DFT results

When the (100) surface of RhNi (space group I41/amd) (5.4 Å film) is calculated with HSEsol (remark: doubtful: it includes the strain energy of another functional's geometry), the surface energy σ is 1.66 J/m^2. When the (010) surface of SrCuMnSe3 (space group P21/m) (7.8 Å film) is calculated with r2SCAN meta-GGA, the surface energy σ is 0.46 J/m^2. We ran r2SCAN meta-GGA on a hexagonal AlPt5(10-10) slab (space group P-62m, No. 189) (16.6 Å film) and found that its surface energy σ is 1.98 J/m^2. When a tetragonal Al5Ir4Ti(110) slab (space group P4/mmm, No. 123) (4.2 Å film) is calculated with DFT (PBEsol), the surface energy σ is 2.27 J/m^2.